Computed values

formula & symmetry & case & functional & remark & result \\
\hline
Rb$_{6}$SiH$_{3}$I$_{5}$ & P3m1 & - & HSE06 & - & calculated E$_{gap}$ 4.0 eV \\
perovskite LuGaO$_{3}$ & - & - & r2SCAN & - & average volume per atom 11 Å³/atom \\
Y$_{2}$SiO$_{4}$(CO$_{3}$) & P$\bar{1}$ & - & r2SCAN & - & phononic thermal conductivity κ$_{ph}$ parallel to the crystallographic a axis at 300 K from the BTE at the r2SCAN level 5.27 W/(m·K); lattice thermal conductivity along the b axis at 300 K (BTE, r2SCAN) 4.61 W/(m·K); c-axis lattice thermal conductivity at 300 K from the Boltzmann transport equation with r2SCAN 4.15 W/(m·K); thermal-conductivity-weighted median phonon mean free path at 300 K from r2SCAN BTE calculations 26.5 nm; average LTC at 300 K excluding isotope scattering, from r2SCAN Boltzmann transport calculations 4.76 W/(m·K); four-phonon contribution to the total scattering rate of heat-carrying phonons at 300 K (BTE, r2SCAN) 6.1 % \\
Nb6InSi & Pmna & - & r2SCAN & - & formation energy -0.2 eV per atom \\
beta-HfB$_{2}$O$_{5}$ & - & - & r2SCAN & - & calculated E$_{gap}$ 5.0 eV \\
Na$_{3}$CaFe$_{2}$(PO$_{4}$)$_{3}$ & Cmcm & - & r2SCAN+U & - & theoretical density 3.47 g cm⁻³; energy relative to competing phases 9 meV atom⁻¹ \\
Bi$_{3}$Po$_{2}$Te$_{2}$ & R$\bar{3}$m & (0001) face & r2SCAN+rVV10 & - & work function 4.5 eV \\
Y$_{2}$ScS$_{3}$ & P6$_{3}$/mmc & - & r2SCAN & - & magnetization M 0.0 μ_B/atom \\
Ba6CoSc2Ta3O18 & P-3m1 & - & r2SCAN+rVV10 & - & compression modulus 171 GPa \\
YAlSe$_{2}$Cl$_{2}$ & P2/c & - & r2SCAN & - & magnetization M 0.0 μ_B/atom \\
V$_{2}$SiO$_{4}$ & Pmma & - & r2SCAN+U & - & formation energy -2.6 eV per atom \\
CuMoO4 & P21/c & temperature: 150 & Boltzmann equation in r2SCAN+U & without scattering by spins & r2SCAN+U BTE lattice thermal conductivity κ$_{lat}$ at 150 K, averaged over x, y and z 1.70 W/(m·K); smallest principal value of the lattice thermal conductivity tensor at 150 K from the Boltzmann transport equation with r²SCAN+U 1.00 W/(m·K); ratio of κ$_{ph}$ along the most conductive direction to that along the least conductive (150 K, Boltzmann equation, r²SCAN+U) 3.04 \\